Compound; Case; Theory; Remark; Reaction energy of the ligand's uptake [eV]
HfO2(-111) (monoclinic, fluorinated surface, 18.3 F/nm²); "reaction Hf(THF)* + THF(g) → Hf(THF)2* at a top Hf atom (originally bonded to 6 F; already out on the surface, 6.3 Å from its lattice site), in a rebuilt form of the surface, 1.31 nm² cell"; r2SCAN+rVV10; "not checked against measurements; a state may be metastable; the surface has many rebuilt forms, and lower ones may exist; the surface is metastable, as it has a lower form"; -1.73